Calculated properties

Crystal; Case; Functional; Remark; Result
BH3 adsorbed at the fluorinated (0001) face of α-Al2O3, 15.3 bridging F per square nanometre; adsorbed without dissociation, 0.73/nm²; HSE06-D3//r²SCAN+rVV10; "not checked against measurements; counts from the monomer, though the vapour can be largely dimers"; binding energy to the surface (negative if bound) -0.21 eV
benzotriazole adsorbed on amorphous SiO2 with 2.1 OSiMe3 and 2.1 OH per nm²; adsorbed without dissociation, 0.69/nm²; r²SCAN+rVV10; "not checked against measurements; distant slab atoms move, so it may depend on the cell's size; one small patch, and a learned potential made the glass; the surface is metastable, as it has a lower form"; binding energy to the surface (negative if bound) -0.89 eV
AlMeCl2 adsorbed on fluorinated monoclinic HfO2(-111), with 18.3 F per nm²; adsorbed without dissociation, 0.76/nm²; ωB97M-V//r²SCAN+rVV10; "not checked against measurements; counts from the monomer, though the vapour can be largely dimers; the surface is metastable, as it has a lower form; a bond of the surface opens"; binding energy to the surface (negative if bound) -1.67 eV
SiH3(NMe2) adsorbed on bare Si(100), with buckled dimers (p(2×2)); adsorbed without dissociation, 0.85/nm²; rev-vdW-DF2//r²SCAN+rVV10; "the same calculation in r2SCAN+rVV10 missed its lab check; at best metastable, as a reacted form is lower in r2SCAN+rVV10"; binding energy to the surface (negative if bound) -1.64 eV
MoO2Cl2 adsorbed on the Mo(110) surface precovered with 5.3 × 10^14 H atoms/cm²; A = 1.12 nm²; RPBE//rev-vdW-DF2; "the same calculation in rev-vdW-DF2 missed its lab check on clean surfaces; it may split as it lands"; "ΔE_ads (negative for stable adsorption) -2.83 eV; E_ads − E_ads(clean surface), positive if weaker 0.05 eV"